a-SiO2 with an OH site density of 4.1 sites/nm², reaction O-H* + RuCp2 → O-Ru(C5H5)* + CpH (RuCp2 = bis(cyclopentadienyl)ruthenium) at a full inhibitor layer of trimethoxy(propyl)silane (bound by Si(nPr)(OMe)3 + H* → SiC5H13O2* + CH4O; 2.8 per nm²), less one molecule per cell,, supercell area of 1.45 nm² by ωB97M-V//r²SCAN+rVV10 (remark: not checked against measurements; one patch of a glass that a learned potential made; the slab has a lower form) → E_TS − E(separated reactants) 1.86 eV, transition-state energy relative to the adsorbed state 2.67 eV, inhibitor-induced shift in transition-state energy (inhibited minus uninhibited surface, each at its best site) 1.05 eV, final-state energy with products adsorbed, relative to reactants at infinite separation 0.95 eV, overall reaction energy, separated reactants to separated products 1.85 eV